HISS gives CaMg5Ge2O2 (Imm2) a Ca3GeO–Mg3GeO mixing energy (Imma endmembers as reference) of 34.02 meV atom⁻¹. hybrid DFT (HSE06) gives orthorhombic Ca5MgGe2O2 (Imm2, orthorhombic) (remark: doubtful: the cell and its end members may not have kept one structure) a Ca3GeO–Mg3GeO mixing energy (Imma endmembers as reference) of 16.68 meV atom⁻¹. HISS gives orthorhombic Ca3Mg3Ge2O2 (Fmm2, orthorhombic) a Ca3GeO–Mg3GeO mixing energy (Imma endmembers as reference) of 33.03 meV atom⁻¹.